- In2Ga5P7 [R3m]: r2SCAN meta-GGA lattice constant a 3.941 Å, lattice constant c 67.91 Å, density 4.335 g/cm³, mean distance to the nearest neighbour 2.389 Å, shortest distance from Ga to its first shell of neighbours 2.349 Å, longest distance from Ga to its first shell of neighbours 2.398 Å
- Mn5Si2Al [I4/mmm]: DFT (PBEsol) lattice constant a 4.002 Å, lattice constant c 11.04 Å, density 6.718 g/cm³, mean distance to the nearest neighbour 2.403 Å